RPBE run on V3Ga3P8 (P-6) finished: density of states within about 0.4 eV of the Fermi level = 0.426 states/eV per atom
RPBE run on Ti2NbSr3O9 (P4/mmm) (remark: doubtful) finished: density of states within about 0.4 eV of the Fermi level = 0.186 states/eV per atom
AM05 run on Nb2HfN3 (P2/m) finished: density of states within about 0.4 eV of the Fermi level = 0.406 states/eV per atom
LDA run on NiCr2O3 (P-3m1) finished: density of states within about 0.4 eV of the Fermi level = 0.790 states/eV per atom, largest spin moment on one atom = 3.062 μB
LDA run on Ti3Hf4N7 (C2/m), uniaxially strained by -1% along [010] finished: density of states within about 0.4 eV of the Fermi level = 0.365 states/eV per atom
LAK run on ZrTa2C3 (P-3m1) finished: density of states within about 0.4 eV of the Fermi level = 0.259 states/eV per atom
LDA run on VTi2ZrS8 (P2/m) finished: density of states within about 0.4 eV of the Fermi level = 0.373 states/eV per atom, spin polarisation near the Fermi level = 29.79 %, largest spin moment on one atom = 0.590 μB
GGA-PBE run on Ti3WSi8 (Amm2) finished: density of states within about 0.4 eV of the Fermi level = 0.425 states/eV per atom
r²SCAN run on ordered W0.375Mo0.625N (P3m1), uniaxially strained by +2.4% along [0001] finished: density of states within about 0.4 eV of the Fermi level = 0.363 states/eV per atom, energy relative to the unstrained cell = 11.52 meV/atom, uniaxial stress, positive in tension = 15.38 GPa
LDA run on TaZrAlC3 (C2/m) finished: density of states within about 0.4 eV of the Fermi level = 0.225 states/eV per atom
GGA-PBEsol run on Ni5PtCo3Fe3 (Pm), uniaxially strained by +1.2% along [001] finished: density of states within about 0.4 eV of the Fermi level = 0.834 states/eV per atom, spin polarisation near the Fermi level = -44.85 %, largest spin moment on one atom = 2.765 μB, energy relative to the unstrained cell = 1.001 meV/atom, uniaxial stress, positive in tension = 2.548 GPa
SCAN run on TiW2NbO8 (Pmmm) finished: density of states within about 0.4 eV of the Fermi level = 0.439 states/eV per atom
GGA-PBEsol run on VNb2WO8 (Pm), uniaxially strained by +1.5% along [100] (remark: doubtful) finished: density of states within about 0.4 eV of the Fermi level = 0.465 states/eV per atom
GGA-PBEsol run on FeMgO2 (Pmmm) (remark: doubtful) finished: density of states within about 0.4 eV of the Fermi level = 0.697 states/eV per atom
GGA-PBEsol run on Pb5Ge2Si5 (P3m1) finished: density of states within about 0.4 eV of the Fermi level = 0.346 states/eV per atom
GGA-PBE run on Pd2As (Cmc21), +1.5% biaxial strain in the (001) plane finished: density of states within about 0.4 eV of the Fermi level = 0.387 states/eV per atom, energy relative to the unstrained cell = 2.823 meV/atom, mean in-plane stress, positive in tension = 1.844 GPa